CsAgBr2 (R-3m) was studied in PET-OMat-S (machine-learned potential) (remark: without LO-TO splitting), where its highest zone-center phonon equals 109 cm⁻¹.
Within PET-OMat-S (machine-learned potential), Mn2CoZn (P4mm) (+1.5% biaxial strain in the (100) plane) is found to have a lowest optical phonon at the zone centre (negative if imaginary) of 143.3 cm⁻¹.
Within r²SCAN, Fr2CuCl5 (P4/mmm, no. 123) is found to have a formation energy of -1.4 eV per atom.
Within DFT-LDA, MgLa2GeO6 (R-3) (at 15 GPa) is found to have a volume of 11 Å³ per atom.
Within PET-MAD-S 1.6 (machine-learned potential), MgSiF6 (Fm-3m, no. 225) is found to have a volume of 12 Å³ per atom.
Within HSE, tetragonal YC2 (-2% uniaxial strain along [110]) is found to have a density of states within about 0.2 eV of the Fermi level of 0.222 states/eV per atom, a mean Fermi velocity of 10.50 10⁵ m/s, an energy relative to the unstrained cell of 3.820 meV/atom and a uniaxial stress, positive in tension of -4.466 GPa.
Within GGA-PBEsol, BeHg4SSe4 (R3m, no. 160) (remark: without LO-TO splitting) is found to have a highest zone-center phonon of 515 cm⁻¹.
Within GGA-PBEsol, ordered KAlSe0.5S1.5 (P1, no. 1) is found to have a static dielectric constant of 8.
Within r²SCAN, Sn4SSe2Te (R3m) (remark: doubtful: the gap is so narrow that the bands may be inverted) is found to have an electron effective mass of 0.15 electron masses.
Within HSE, SrAgPt2Sn (I-4m2, no. 119) is found to have a density of states within about 0.2 eV of the Fermi level of 0.361 states/eV per atom.
Within SevenNet-l3i5 (machine-learned potential), Mg2HgZn3S6 (P3m1, no. 156) is found to have a bulk modulus of 61 GPa.
Within r²SCAN, ordered CdSiAs0.5P1.5 (C2, no. 5) (remark: without LO-TO splitting) is found to have a highest zone-center phonon of 475 cm⁻¹.
ordered Na3AlAs1.5P0.5 (Cm, no. 8) was studied in r²SCAN+D4, where its volume equals 23 Å³ per atom.
Within r²SCAN, In2AlAs3 (Cm) (on the lattice of In2AlSb3) is found to have a density of states within about 0.2 eV of the Fermi level of 0.324 states/eV per atom.
ordered Hg0.75Cd0.25Se0.5Te0.5 (Pmm2, no. 25) was studied in GGA-PBEsol, where its density equals 7.432 g/cm³, its mean distance to the nearest neighbour equals 2.701 Å, its lattice constant a equals 4.475 Å, its lattice constant b equals 8.944 Å, its lattice constant c equals 6.293 Å and its mean distance from the Cd site to its 4 nearest neighbours equals 2.726 Å.
Within AM05, ZrRh (Cmcm, no. 63) is found to have a density of states within about 0.2 eV of the Fermi level of 0.738 states/eV per atom and a mean Fermi velocity of 3.881 10⁵ m/s.
Within DFT-LDA, Au4SnSb (P4mm) is found to have a formation energy of -0.1 eV per atom.
Within MACE-MPA-0 (machine-learned potential), Hf3Co6Al2In (Immm, no. 71) is found to have a shear modulus (Hill average) of 87.83 GPa, a Young's modulus (Hill average) of 226.2 GPa, a highest zone-centre vibration of the computed cell of 299.5 cm⁻¹, an energy of mixing from HfCo2Al and HfCo2In in the Fm-3m structure of 9.858 meV/atom, a Poisson's ratio (Hill average) of 0.288 and a longitudinal speed of sound in a polycrystal of 5.318 km/s.
Within GGA-PBEsol, CaIrZn (Imma, no. 74) is found to have a longitudinal speed of sound in a polycrystal of 4.326 km/s, a transverse speed of sound in a polycrystal of 2.222 km/s and an elastic Debye temperature of 285.5 K.
Within GGA-PBEsol, RuRh2Zn (P4/mmm, no. 123) is found to have a phonon-limited resistivity at 300 K of 10 μΩ cm.
Within WC, SrSi2 (P63/mmc) (remark: doubtful: it includes the strain energy of another functional's geometry) is found to have an energy relative to the I41/amd structure of 38.01 meV/atom.
InGaB2P3Sb (Cm, no. 8) was studied in MACE-MPA-0 (machine-learned potential) (remark: doubtful: it relaxed to a cell whose proportions differ from the given one's by over 8%), where its elastic Debye temperature equals 296.5 K.
Within r²SCAN+rVV10, MnPtNi4 (Cmmm, no. 65) (-0.75% uniaxial strain along [100]) is found to have a magnetic moment of 1.2 μB per atom.
LuInC3N6 (R3) was studied in TPSSh, where its theoretical band gap equals 3.4 eV.
Within rVV10, Ba4AgAs (P2/m, no. 10) is found to have a theoretical band gap of 0.0 eV.
AgCuAl2O4 (P-6m2, no. 187) (+1% biaxial strain in the (0001) plane) was studied in r²SCAN0, where its theoretical smallest direct gap equals 4.395 eV.
Within HSE, Nb6InSn (Pm-3, no. 200) (-2% uniaxial strain along [001]) is found to have a theoretical band gap of 0.0 eV.
Ti4PtAg (P4/mmm, no. 123) was studied in PET-OMat-S (machine-learned potential) (remark: without LO-TO splitting), where its highest zone-center phonon equals 299 cm⁻¹.
Within sX-LDA, Ag2CdSnS4 (I-42m, no. 121) is found to have a theoretical smallest direct gap of 1.116 eV.
Within DFT-LDA, MnCr2Se4 (P-1, no. 2) (-2% biaxial strain in the (001) plane) is found to have a largest spin moment on one atom of 4.165 μB.
LaCuTe2 (P-421m) was studied in SCAN0, where its theoretical band gap equals 2.4 eV.
Within r²SCAN, ZrTi2AgN (P4/mmm, no. 123) (+2% uniaxial strain along [110], other dimensions held) (remark: without LO-TO splitting) is found to have a highest zone-center phonon of 583 cm⁻¹.